Calculated properties

* TiTa3B8 (space group P6/mmm, hexagonal): Eliashberg theory (on r2SCAN's linear response, with PBEsol's spin-orbit correction) coherence length ξ of the defect-free superconductor from r2SCAN, with any correction for spin-orbit interaction 235 nm, λ_ep⟨(ħω)²⟩ in r²SCAN, including any correction for spin–orbit coupling 1266 meV², ω_log (r2SCAN, with any SOC correction) 30.3 meV
* HfTi3N4 (space group Pm-3m, cubic): Eliashberg theory (on r2SCAN's linear response, with PBEsol's spin-orbit correction) coherence length ξ of the defect-free superconductor from r2SCAN, with any correction for spin-orbit interaction 37 nm, λ_ep⟨(ħω)²⟩ in r²SCAN, including any correction for spin–orbit coupling 1137 meV², ω_log (r2SCAN, with any SOC correction) 27.5 meV
* Ta4Mo (space group I4/mmm, tetragonal), spin-orbit: if heavy: Eliashberg theory (on r2SCAN's linear response, with PBEsol's spin-orbit correction) coherence length ξ of the defect-free superconductor from r2SCAN, with any correction for spin-orbit interaction 62 nm, relative spread of the superconducting gap over the Fermi surface (r2SCAN, with any SOC correction) 41 %, λ_ep⟨(ħω)²⟩ in r²SCAN, including any correction for spin–orbit coupling 211 meV²
* Ta2V2CN (space group Cm, monoclinic), spin-orbit: if heavy: Eliashberg theory (on r2SCAN's linear response, with PBEsol's spin-orbit correction) coherence length ξ of the defect-free superconductor from r2SCAN, with any correction for spin-orbit interaction 552 nm, λ_ep⟨(ħω)²⟩ in r²SCAN, including any correction for spin–orbit coupling 565 meV²
* HgPb4 (space group R-3m): Eliashberg theory (on r2SCAN's linear response, with PBEsol's spin-orbit correction) coherence length ξ of the defect-free superconductor from r2SCAN, with any correction for spin-orbit interaction 23 nm, λ_ep⟨(ħω)²⟩ in r²SCAN, including any correction for spin–orbit coupling 52 meV², Allen–Dynes logarithmic average frequency 2.7 meV
* AgSn2Se3 (space group Immm): Eliashberg theory (on r2SCAN's linear response, with PBEsol's spin-orbit correction) coherence length ξ of the defect-free superconductor from r2SCAN, with any correction for spin-orbit interaction 153 nm, λ_ep⟨(ħω)²⟩ in r²SCAN, including any correction for spin–orbit coupling 92 meV², Allen–Dynes logarithmic average frequency 9.6 meV
* Nb5W3 (space group Im-3m), spin-orbit: if heavy: Eliashberg theory (on r2SCAN's linear response, with PBEsol's spin-orbit correction) coherence length ξ of the defect-free superconductor from r2SCAN, with any correction for spin-orbit interaction 195 nm, relative spread of the superconducting gap over the Fermi surface (r2SCAN, with any SOC correction) 52 %, λ_ep⟨(ħω)²⟩ in r²SCAN, including any correction for spin–orbit coupling 229 meV²
* Y2RuOs3 (space group P63/mmc, hexagonal): Eliashberg theory (on r2SCAN's linear response, with PBEsol's spin-orbit correction) coherence length ξ of the defect-free superconductor from r2SCAN, with any correction for spin-orbit interaction 17 nm, product λ⟨ω²⟩ of EPC constant and mean square phonon frequency 217.8 meV², ω_log (r2SCAN, with any SOC correction) 12.8 meV
* Pd3Te8 (space group R-3, rhombohedral): Eliashberg theory (on r2SCAN's linear response, with PBEsol's spin-orbit correction) coherence length ξ of the defect-free superconductor from r2SCAN, with any correction for spin-orbit interaction 232 nm, λ_ep⟨(ħω)²⟩ in r²SCAN, including any correction for spin–orbit coupling 81 meV², ω_log (r2SCAN, with any SOC correction) 9.6 meV
* AgSnSe2 (space group I41/amd), spin-orbit: if heavy: Eliashberg theory (on r2SCAN's linear response, with PBEsol's spin-orbit correction) coherence length ξ of the defect-free superconductor from r2SCAN, with any correction for spin-orbit interaction 304 nm, relative spread of the superconducting gap over the Fermi surface (r2SCAN, with any SOC correction) 80 %, λ_ep⟨(ħω)²⟩ in r²SCAN, including any correction for spin–orbit coupling 84 meV²
* ZrTa3C4 (space group I4/mmm): Eliashberg theory (on r2SCAN's linear response, with PBEsol's spin-orbit correction) coherence length ξ of the defect-free superconductor from r2SCAN, with any correction for spin-orbit interaction 67 nm, λ_ep⟨(ħω)²⟩ in r²SCAN, including any correction for spin–orbit coupling 1282 meV², ω_log (r2SCAN, with any SOC correction) 22.3 meV
* WAs2 (space group C2/m, monoclinic): Eliashberg theory (on r2SCAN's linear response, with PBEsol's spin-orbit correction) coherence length ξ of the defect-free superconductor from r2SCAN, with any correction for spin-orbit interaction 240 nm, λ_ep⟨(ħω)²⟩ in r²SCAN, including any correction for spin–orbit coupling 160 meV², ω_log (r2SCAN, with any SOC correction) 14.7 meV
* Ti3W (space group P21/m, monoclinic): Eliashberg theory (on r2SCAN's linear response, with PBEsol's spin-orbit correction) coherence length ξ of the defect-free superconductor from r2SCAN, with any correction for spin-orbit interaction 10 nm, λ_ep⟨(ħω)²⟩ in r²SCAN, including any correction for spin–orbit coupling 401 meV², Allen–Dynes logarithmic average frequency 15.9 meV
* Nb11W5 (space group Pm-3m, cubic): Eliashberg theory (on r2SCAN's linear response, with PBEsol's spin-orbit correction) coherence length ξ of the defect-free superconductor from r2SCAN, with any correction for spin-orbit interaction 107 nm, λ_ep⟨(ħω)²⟩ in r²SCAN, including any correction for spin–orbit coupling 244 meV², ω_log (r2SCAN, with any SOC correction) 14.1 meV
* LaIr2Ge2 (space group P4/nmm, tetragonal): Eliashberg theory (on r2SCAN's linear response, with PBEsol's spin-orbit correction) coherence length ξ of the defect-free superconductor from r2SCAN, with any correction for spin-orbit interaction 310 nm, λ_ep⟨(ħω)²⟩ in r²SCAN, including any correction for spin–orbit coupling 117 meV², ω_log (r2SCAN, with any SOC correction) 11.4 meV
* Hf5N4 (space group R-3m, rhombohedral): Eliashberg theory (on r2SCAN's linear response, with PBEsol's spin-orbit correction) coherence length ξ of the defect-free superconductor from r2SCAN, with any correction for spin-orbit interaction 22 nm, λ_ep⟨(ħω)²⟩ in r²SCAN, including any correction for spin–orbit coupling 877 meV², ω_log (r2SCAN, with any SOC correction) 16.8 meV